Simulation summary

Task: estimate the r2SCAN result for a (110)-oriented cubic RhNiZn2 surface in Fm-3m, No. 225 (8.2 Å thick film).
Answer: surface energy 1.79 J/m2

Q: What does MACE-MPA-0 (machine-learned potential) give for a (100)-oriented orthorhombic HfV2P surface in Cmcm, No. 63 (8.3 Å thick film)?
A: The surface energy is 2.37 J/m2.

Task: estimate the LDA result for a (11-20)-oriented rhombohedral NiSnBi surface in R-3m, No. 166 (6.4 Å thick film) (remark: doubtful: it includes the strain energy of another functional's geometry).
Answer: surface energy 0.97 J/m2

Task: estimate the r2SCAN result for a (11-20)-oriented rhombohedral Ti2GaN surface in R3m, No. 160 (7.4 Å thick film).
Answer: surface energy 2.26 J/m2

Task: estimate the PET-OMat-S (machine-learned potential) result for the (010) surface of Pd6AuSb2 in C2/m (8.3 Å film).
Answer: surface energy 1.00 J/m2

Q: What does r2SCAN give for a (101)-oriented tetragonal Fe5Co3Pt2 surface in P4/mmm, No. 123 (10.8 Å thick film)?
A: The surface energy is 2.49 J/m2.

Q: What does BEEF-vdW give for a (111)-oriented cubic Pd6Zn2B surface in Fm-3m, No. 225 (9.1 Å thick film) (remark: doubtful: it includes the strain energy of another functional's geometry)?
A: The surface energy is 1.22 J/m2.

Task: estimate the vdW-DF-cx result for a (010)-oriented orthorhombic PtPd5GeSi2 surface in Amm2, No. 38 (22.3 Å thick film) (remark: doubtful: it includes the strain energy of another functional's geometry).
Answer: surface energy 1.84 J/m2

Task: estimate the r2SCAN result for the (010) surface of Cd2ZnWO6 in P21/c (11.0 Å film).
Answer: surface energy 0.91 J/m2

Q: What does PET-OMat-S (machine-learned potential) give for a (10-10)-oriented hexagonal Sc3RhGa3Si2 surface in P-62m, No. 189 (11.3 Å thick film)?
A: The surface energy is 1.25 J/m2.

Task: estimate the HSE12 result for a (100)-oriented tetragonal Ag4Cu surface in P4/nmm, No. 129 (8.6 Å thick film) (remark: doubtful: it includes the strain energy of another functional's geometry).
Answer: surface energy 1.00 J/m2

Task: estimate the HSE06 result for a (110)-oriented orthorhombic YIrGe surface in Pnma, No. 62 (3.6 Å thick film) (remark: doubtful: it includes the strain energy of another functional's geometry).
Answer: surface energy 1.78 J/m2

Q: What does HSE06 give for a (100)-oriented tetragonal MgCu2SiS4 surface in I-42m, No. 121 (10.8 Å thick film)?
A: The surface energy is 0.97 J/m2.

Q: What does optB88-vdW give for a (100)-oriented orthorhombic GaAl2As3 surface in Pmn2_1, No. 31 (12.1 Å thick film) (remark: doubtful: it includes the strain energy of another functional's geometry)?
A: The surface energy is 0.84 J/m2.

Q: What does Stillinger-Weber (force field) give for a (11-20)-oriented trigonal ordered ZnS0.25Se0.75 surface in P3m1, No. 156 (9.8 Å thick film)?
A: The surface energy is 0.99 J/m2.

Q: What does r2SCAN give for a (0001)-oriented rhombohedral Au4Zn surface in R-3m, No. 166 (11.4 Å thick film)?
A: The surface energy is 0.77 J/m2.